{"compound": "TaNbPt2", "space_group": "C2/m", "system": "+1.6% biaxial strain in the (001) plane", "method": "BEEF-vdW", "DOS within ~0.2 eV of E_F [states/eV per atom]": 0.907, "strain-induced change in total energy [meV atom⁻¹]": 10.64, "average in-plane normal stress (+ tensile, − compressive) [GPa]": 6.278}
{"compound": "tetragonal CdInGaTe4", "space_group": "No. 82", "method": "PBEsol", "effective mass of electrons [m_e]": 0.09}
{"compound": "V3Cr2W7", "space_group": "Immm", "method": "r2SCAN", "DOS within ~0.4 eV of E_F [states/eV per atom]": 0.489, "largest normal-mode wavenumber at the simulation cell's Brillouin-zone center [cm-1]": 325.4, "VW3–VCr3 mixing energy (Fm-3m endmembers as reference) [meV atom⁻¹]": 33.58}
{"compound": "orthorhombic AgPdO2", "space_group": "No. 47", "method": "PBEsol", "DOS within ~0.2 eV of E_F [states/eV per atom]": 0.425, "average electron speed at the Fermi level [10⁵ m/s]": 3.305, "isotropically averaged Drude plasma energy [eV]": 3.242, "product of resistivity and electron mean free path, averaged over directions [10⁻¹⁶ Ω m²]": 18.09}
{"compound": "cubic MgLaCuZn", "space_group": "No. 216", "system": "at the lattice parameters of MgScCuZn", "method": "HSE06", "DOS within ~0.2 eV of E_F [states/eV per atom]": 0.271, "average electron speed at the Fermi level [10⁵ m/s]": 5.807}
{"compound": "hexagonal Pt3Ni3Ge2Si", "space_group": "No. 189", "method": "LDA", "remark": "doubtful: it includes the strain energy of another functional's geometry", "formation energy per atom [eV/atom]": -0.5}
{"compound": "thortveitite-type indium germanate", "space_group": "No. 12", "system": "[100], [010] shear strain component = +1.2%", "method": "r2SCAN", "theoretical bandgap [eV]": 2.7, "observed": "unstrained In2Ge2O7 (C2/m): band gap = 4.43 eV"}
{"compound": "trigonal Nb2Mo2CN3", "space_group": "No. 156", "method": "PET-MAD-S 1.6 (machine-learned potential)", "bulk elastic modulus [GPa]": 262}